Computed values

We ran r2SCAN, for the best-conducting or the mean polarisation on Y4AsS3 [I4/mmm] and found that its lowest plasmon energy for the most conductive or the average polarisation is 2.31 eV.
When monoclinic iridium ditelluride (IrTe2) [C2/m, monoclinic] is calculated with r2SCAN, for the best-conducting or the mean polarisation (remark: above a zero of ε1 at 0.31 eV that is too damped to count), the lowest plasmon energy for the most conductive or the average polarisation is 19.96 eV.
We ran r2SCAN, for the best-conducting or the mean polarisation on tetragonal KSrLa3Te10 [I4mm, tetragonal] (remark: above a zero of ε1 at 2.32 eV that is too damped to count) and found that its lowest plasmon energy for the most conductive or the average polarisation is 14.86 eV.
When cubic Sc20Zr7N26 [Fm-3m, cubic] is calculated with r2SCAN, for the best-conducting or the mean polarisation (remark: above a zero of ε1 at 2.03 eV that is too damped to count), the lowest plasmon energy for the most conductive or the average polarisation is 13.65 eV.
We ran r2SCAN, for the best-conducting or the mean polarisation on tetragonal Ca5Y3Cu8O16 [P4/mmm, tetragonal] and found that its lowest plasmon energy for the most conductive or the average polarisation is 1.93 eV.
When Sr21La6O26 [Immm] is calculated with r2SCAN, for the best-conducting or the mean polarisation, the lowest plasmon energy for the most conductive or the average polarisation is 1.67 eV.
When rhombohedral Cu3ZnS3Cl [R3m, rhombohedral] is calculated with r2SCAN, for the best-conducting or the mean polarisation, the lowest plasmon energy for the most conductive or the average polarisation is 2.77 eV.
We ran r2SCAN, for the best-conducting or the mean polarisation on tetragonal Cu2SCl [I-42d, tetragonal] and found that its lowest plasmon energy for the most conductive or the average polarisation is 1.93 eV.
When Ca5La3Cu8O16 [P4/mmm] is calculated with r2SCAN, for the best-conducting or the mean polarisation, the lowest plasmon energy for the most conductive or the average polarisation is 1.88 eV.
When tetragonal Mg2VCO2 [I4/mmm, tetragonal] is calculated with r2SCAN, for the best-conducting or the mean polarisation (remark: above a zero of ε1 at 1.63 eV that is too damped to count), the lowest plasmon energy for the most conductive or the average polarisation is 22.26 eV.
We ran r2SCAN, for the best-conducting or the mean polarisation on orthorhombic Y5Ge6 [Cmmm, orthorhombic] (remark: above a zero of ε1 at 1.54 eV that is too damped to count) and found that its lowest plasmon energy for the most conductive or the average polarisation is 15.20 eV.
When cubic RbMoO3 [Pm-3m, cubic] is calculated with r2SCAN, for the best-conducting or the mean polarisation, the lowest plasmon energy for the most conductive or the average polarisation is 2.04 eV.